Compound & Symmetry & Functional & Calculated band gap E_g [eV] \\
\hline
monoclinic RaNiSi & C2/m, No. 12 & r²SCAN & 0.00 \\